First-principles data

orthorhombic CsGaOTe in Pmm2 was studied in MACE-MPA-0 (machine-learned potential) (remark: without LO-TO splitting), where its highest zone-center phonon equals 368 cm-1.

cubic MgNiSc4O8 in F-43m was studied in DFT (PBEsol), where its volume equals 11.8 Å³/atom.

trigonal GeVCSn in P3m1 was studied in MACE-MPA-0 (machine-learned potential), where its formation energy equals 0.61 eV/atom.

trigonal ordered InSe0.5S0.5 in P-3m1 was studied in LDA (VWN), where its electron effective mass equals 0.07 m_e.